We ran HSE06 on r2SCAN geometries on the 24 Ga atoms in amorphous phase of InGaZnO4 (3 K/ps quench) (defect-free, melt-quenched sample 6) (remark: such values missed their lab check; a learned potential made the glass) and found that its all-site mean magnitude of C_Q (eQV_zz/h) for ⁷¹Ga is 16.4 MHz, its magnitude of the ⁷¹Ga quadrupole coupling constant C_Q averaged over the 18 atoms with 4 O nearest neighbors is 17.1 MHz and its magnitude of the ⁷¹Ga quadrupole coupling constant C_Q averaged over the 5 atoms with 5 O nearest neighbors is 14.6 MHz.
We ran HSE06 on r2SCAN geometries on the 12 Ga atoms in amorphous Ga-Zn oxide (Ga:Zn = 1:5) (defect-free, quenched sample 6) (remark: such values missed their lab check; a learned potential made the glass) and found that its all-site mean magnitude of C_Q (eQV_zz/h) for ⁷¹Ga is 14.2 MHz, its magnitude of the ⁷¹Ga quadrupole coupling constant C_Q averaged over the 8 atoms with 4 O nearest neighbors is 14.0 MHz and its magnitude of the ⁷¹Ga quadrupole coupling constant C_Q averaged over the 4 atoms with 5 O nearest neighbors is 14.5 MHz.
When the 12 Ga atoms in amorphous In-Ga-Zn-O (In:Ga:Zn = 2:1:3) (defect-free, melt-quenched sample 3) is calculated with HSE06 on r2SCAN geometries (remark: such values missed their lab check; a learned potential made the glass), the all-site mean magnitude of C_Q (eQV_zz/h) for ⁷¹Ga is 14.1 MHz, the magnitude of the ⁷¹Ga quadrupole coupling constant C_Q averaged over the 9 atoms with 4 O nearest neighbors is 14.3 MHz and the magnitude of the ⁷¹Ga quadrupole coupling constant C_Q averaged over the 3 atoms with 5 O nearest neighbors is 13.4 MHz.
When the 60 Ga atoms in a-InGaO (In:Ga = 1:5) (defect-free, melt-quenched sample 4) is calculated with HSE06 on r2SCAN geometries (remark: such values missed their lab check; a learned potential made the glass), the all-site mean magnitude of C_Q (eQV_zz/h) for ⁷¹Ga is 19.3 MHz, the magnitude of the ⁷¹Ga quadrupole coupling constant C_Q averaged over the 36 atoms with 4 O nearest neighbors is 19.7 MHz and the magnitude of the ⁷¹Ga quadrupole coupling constant C_Q averaged over the 23 atoms with 5 O nearest neighbors is 19.0 MHz.